DFT results

Q: What does HSEsol give for the point defect Nb(Ta) in AlTaO₄ (aluminium tantalate) [Pbcn] (site fraction 1/8)?
A: The theoretical widest gap near the Fermi level is 4.681 eV and the theoretical gap between filled and empty levels is 4.681 eV.

Task: estimate the rev-vdW-DF2 result for AgCaGeY [C2/m] (remark: doubtful: it includes the strain energy of another functional's geometry).
Answer: formation energy -0.51 eV/atom